Within DFT-r2SCAN, a substitutional As impurity at the Zr site in monoclinic ZrO2 in P21/c, monoclinic (charge state -1) (remark: such values missed their lab check, which had only other elements) is found to have an initial-state Zr 3d core-level binding energy shift relative to the pristine crystal for an atom 3.1 Å from the defect center of -0.04 eV, an initial-state Zr 3d core-level binding energy shift relative to the pristine crystal for an atom 3.4 Å from the defect center of -0.11 eV, an initial-state Zr 3d core-level binding energy shift relative to the pristine crystal for an atom 3.5 Å from the defect center of -0.19 eV, an initial-state Zr 3d core-level binding energy shift relative to the pristine crystal for an atom 3.6 Å from the defect center of -0.26 eV and an initial-state Zr 3d core-level binding energy shift relative to the pristine crystal for an atom 3.7 Å from the defect center of -0.08 eV.
Within DFT-r2SCAN, a defect pair of an O vacancy and an O vacancy in HfZrO4 in Pc, monoclinic (polar orthorhombic, layer-by-layer Hf/Zr ordering on (001), defect charge 0, O site (nearest neighbors: 2 Hf at 2.12–2.24 Å, 2 Zr at 2.15–2.26 Å)) (remark: such values missed their lab check, which had only other elements) is found to have an initial-state Zr 3d core-level binding energy shift relative to the pristine crystal for an atom 1.7 Å from the defect center of -0.72 eV, an initial-state Zr 3d core-level binding energy shift relative to the pristine crystal for an atom 2.9 Å from the defect center of -0.50 eV and an initial-state Zr 3d core-level binding energy shift relative to the pristine crystal for an atom 3.4 Å from the defect center of -0.31 eV.